Simulation summary

Crystal; Symmetry; System; Functional; Remark; γ_surf [J/m²]
Ru2NiCu; P4/mmm; (110)-oriented surface, film thickness 7.2 Å; vdW-DF3-opt2; doubtful: it includes the strain energy of another functional's geometry; 2.78
La2Ti2O7; C2/m; (110)-oriented surface, film thickness 17.3 Å; MACE-MPA-0 (machine-learned potential); -; 0.79